Q: What does LDA give for Cd substituting for Al (13-fold site) in Mn3Al9Si (P63/mmc) (1 in 18) (remark: doubtful: the moment doesn't fit the electron count, so bands are partly filled on this k-mesh)?
A: The theoretical electronic gap between occupied and empty levels is 0.000 eV.

Task: estimate the HSE06 result for Bi_{Sn} in Sn₂ZrF₈ (#12) (1 in 6).
Answer: theoretical electronic gap between occupied and empty levels 2.194 eV and total spin moment ms of the cell 1 μB

Task: estimate the GGA-PBEsol result for vanadium at the Bi position in monoclinic Ba₂BiTaO₆ (1 in 4).
Answer: theoretical electronic gap between occupied and empty levels 0.000 eV

Q: What does HSE06 give for neutral V_{K} (4-fold site) in α-K₃NiO₂ (24-atom cell)?
A: The theoretical electronic gap between occupied and empty levels is 0.056 eV, the total spin moment ms of the cell is 5 μB and the max. atomic spin moment ms is 1.335 μB.

Task: estimate the HSE06 result for neutral V_{O} (3-fold site) in SrFeO₂Cl (#12) (30-atom cell) (remark: not the ground state).
Answer: theoretical electronic gap between occupied and empty levels 0.885 eV, total spin moment ms of the cell 28 μB and max. atomic spin moment ms 4.037 μB

Task: estimate the HSE06 result for HfTi7Al2N6 (P3m1).
Answer: theoretical electronic gap between occupied and empty levels 0.000 eV

Q: What does r²SCAN give for As_{S} (next to 2 Hg and 2 Zn) in Cd₂Hg₂ZnS₅ (#119) (20% As)?
A: The theoretical electronic gap between occupied and empty levels is 0.000 eV.

Task: estimate the LDA result for Pt_{Cu} in stannite-type Cu₂HgGeS₄ (1 in 8).
Answer: theoretical electronic gap between occupied and empty levels 0.000 eV

Task: estimate the HSE06 result for neutral Liᵢ in La₂ScFeO₆ (#2) (30-atom cell) (remark: not the ground state).
Answer: theoretical electronic gap between occupied and empty levels 0.508 eV, total spin moment ms of the cell 14 μB and max. atomic spin moment ms 4.166 μB

Q: What does HSE06 give for Ge_{Sb} in K₂AuSb (#63) (1 in 8)?
A: The theoretical electronic gap between occupied and empty levels is 0.758 eV, the total spin moment ms of the cell is 1 μB and the max. atomic spin moment ms is 0.227 μB.

Q: What does GGA-PBEsol give for Al substituting for Sn in ZnSnAsSb (I212121) (1 in 8)?
A: The theoretical electronic gap between occupied and empty levels is 0.000 eV.

Q: What does HSE06 give for Mg_{Ru} (site 1 of 3) in high-temperature Ru₂Ge₃ (1 in 16)?
A: The theoretical electronic gap between occupied and empty levels is 0.059 eV.

Task: estimate the N12-SX result for Cl_{Se} in Cu₂HgSnS₂Se₂ (#42) (25% Cl).
Answer: theoretical electronic gap between occupied and empty levels 0.061 eV, total spin moment ms of the cell 0.997 μB and max. atomic spin moment ms 0.218 μB

Task: estimate the optB88-vdW result for Sn_{Sb} (site 6 of 7) in In₂Al₆AsSb₇ (#156) (1 in 28) (remark: doubtful: the moment doesn't fit the electron count, so bands are partly filled on this k-mesh).
Answer: theoretical electronic gap between occupied and empty levels 0.000 eV

Q: What does HSE06 give for Fe substituting for Ga in rock-salt GaN (Fm-3m) (1 in 27)?
A: The theoretical electronic gap between occupied and empty levels is 1.816 eV.

Q: What does HSE06 give for Sb_{P} in In₄NPAs₂ (#25) (1 in 4)?
A: The theoretical electronic gap between occupied and empty levels is 0.000 eV.

Q: What does DD-r²SCANH give for Mn substituting for Cr (site 1 of 2) in CaCr2HfO6 (R3) (1 in 8)?
A: The theoretical electronic gap between occupied and empty levels is 2.403 eV, the total spin moment ms of the cell is 1 μB and the max. atomic spin moment ms is 3.466 μB.

Task: estimate the BEEF-vdW result for In_{Cd} (site 5 of 6) in MgCd₆Se₃Te₄ (#160) (1 in 18) (remark: doubtful: the moment doesn't fit the electron count, so bands are partly filled on this k-mesh).
Answer: theoretical electronic gap between occupied and empty levels 0.000 eV

Q: What does LDA give for As_{Te} in CsNaHgTe₂ (#12) (1 in 12)?
A: The theoretical electronic gap between occupied and empty levels is 0.035 eV.

Q: What does HSEsol give for Co substituting for V in beta-Zn2V2O7 (C2/m) (16.7% Co)?
A: The theoretical electronic gap between occupied and empty levels is 1.097 eV, the total spin moment ms of the cell is 4 μB and the max. atomic spin moment ms is 2.707 μB.

Q: What does HISS give for neutral Fᵢ in Ba₂CuWO₆ (#139) (30-atom cell)?
A: The theoretical electronic gap between occupied and empty levels is 0.228 eV, the total spin moment ms of the cell is 2 μB and the max. atomic spin moment ms is 0.823 μB.

Q: What does r²SCAN+rVV10 give for Al_{In} (site 1 of 8) in In₄P₃Sb (#1) (1 in 16)?
A: The theoretical electronic gap between occupied and empty levels is 0.086 eV.

Task: estimate the HSE06 result for Ru_{Al} in 2H delafossite CuAlO₂ (12.5% Ru).
Answer: theoretical electronic gap between occupied and empty levels 1.853 eV, total spin moment ms of the cell 1 μB and max. atomic spin moment ms 0.858 μB

Q: What does rVV10 give for Si_{Sn} in SnSe₅ (#12) (1 in 6)?
A: The theoretical electronic gap between occupied and empty levels is 0.143 eV.